Simulation summary

With r2SCAN, we obtain for Zr$_2$Al$_4$C$_5$ in R$\bar{3}$m, no. 166 an average phonon frequency of the Zr atoms of 202 1/cm, an average phonon frequency of the Al atoms of 363 1/cm and an average phonon frequency of the C atoms of 583 1/cm.
Calculations on TaRuSb in F$\bar{4}$3m, no. 216 (temperature: 600 K) with r2SCAN yield a 50% thermal conductivity accumulation frequency of 77 1/cm and a 90% thermal conductivity accumulation frequency of 156 1/cm.
With r2SCAN + spin-orbit coupling, we obtain for electrons in NaScCl4 in Pbcn (remark: The electrons are so heavy that they may hop rather than move in bands, which the calculation assumes) a Seebeck coefficient at 600 K and a carrier concentration of 1e+18 cm⁻³ of -814 μV K⁻¹, a Seebeck coefficient at 600 K and a carrier concentration of 1e+19 cm⁻³ of -615 μV K⁻¹, a Seebeck coefficient at 600 K and a carrier concentration of 1e+20 cm⁻³ of -417 μV K⁻¹ and a Seebeck coefficient at 600 K and a carrier concentration of 1e+21 cm⁻³ of -216 μV K⁻¹.
With r2SCAN+rVV10 and HSE06, we obtain for Mg4MnTe4Se in I-4 a max. thickness-shear k² of 1.7 %, a maximum effective transverse piezoelectric coefficient e$_{31}$,f of 0.16 C/m² and a maximum piezoelectric energy-harvesting figure of merit (FOM) of 0.38 GPa.